Calculated properties

crystal; space group; system; theory; calculated bandgap [eV]
FeScF6; R-3; on the lattice of FeAuF6; r2SCAN; 2.85